Calculated properties

When a neutral vacant N site (next to 3 Ge) in SnGe5N8 (I-4, No. 82) (28-atom cell, from the pure elements) is calculated with r2SCAN, the formation enthalpy is 2.76 eV.
When the (10-10) surface of GdCd3 (P63/mmc) (11.4 Å film) is calculated with PBEsol+SOC, the maximum spin magnetic moment on a single atom is 6.776 μB and the highest atom-resolved orbital moment m_L in absolute value is 0.288 μB.
We ran r2SCAN+rVV10 on a neutral vacant N site (5-fold site) in VCa2N3 (Cmc2_1, No. 36) (36-atom cell, from the pure elements) (remark: doubtful: it includes the strain energy of another functional's geometry) and found that its formation enthalpy is 3.63 eV.
We ran HSE06 on PdSrSi(001) (P2_13, No. 198) (6.5 Å film) (remark: doubtful: it includes the strain energy of another functional's geometry) and found that its surface energy γ is 1.04 J m⁻².
When a (001)-oriented slab of In2Ag6Au3 (about 10 Å thick (on the ordered crystal's own axes), with Bi for the outermost Ag) is calculated with HSE06 (remark: doubtful), the workfunction is 3.88 eV.
When AlAu3Mn2 (P4mm, No. 99) is calculated with optB88-vdW (remark: doubtful: it includes the strain energy of another functional's geometry), the heat of formation is -0.11 eV per atom.
We ran vdW-DF-C09 on neutral antisite Ga on the P sublattice (next to 4 Al) in Al4GaIn2P7 (Imm2, No. 44) (28-atom cell) (remark: doubtful: the moment doesn't fit the electron count, so bands are partly filled on this k-mesh) and found that its calculated width of the largest electronic gap close to E_F is 0.365 eV and its calculated gap between the highest occupied and lowest unoccupied levels is 0.000 eV.
When Rh substituting for Ga in wurtzite GaP (P6_3mc, No. 186) (1 in 18) is calculated with HSE06 (remark: doubtful: it includes the strain energy of another functional's geometry), the substitution energy E_sub is 1.90 eV.
When In5Hf6Sb(010) (Cmmm, No. 65) (19.8 Å film) is calculated with PBEsol, the N(E) within ~0.2 eV of E_F is 0.663 states/eV per atom.
We ran PBEsol on Zn substituting for Co in full-Heusler GaMnCo2 (1 in 16) and found that its substitution energy E_sub is 0.89 eV.
We ran r2SCAN-L on a freestanding sheet of BiSeBr (P6_3mc, No. 186) (3 layers) (remark: doubtful) and found that its electron affinity is 5.41 eV.
We ran PBEsol on InPdU (P31m, No. 157) and found that its unit-cell edge length a is 7.167 angstrom and its lattice constant c is 4.218 angstrom.
When Ta substituting for Ti in Ti2NbSn (P4/mmm) (1 in 16) is calculated with HSE06, the substitution energy E_sub is 0.20 eV.
We ran BEEF-vdW on AuKC2(110) (P4/mmm, No. 123) (9.0 Å film) and found that its electron affinity is 3.01 eV.
When neutral antisite Cd on the Zn sublattice (next to 4 S) in Zn2Cd5S6Se (R3m, No. 160) (42-atom cell) is calculated with HSE06, the mean outward displacement of first-shell atoms from the defect site is 0.146 angstrom and the maximum displacement of a host atom from its unrelaxed position is 0.150 angstrom.
We ran r2SCAN on Mo2RhPt (P4/mmm) and found that its unit-cell edge length a is 3.835 angstrom and its lattice constant c is 4.026 angstrom.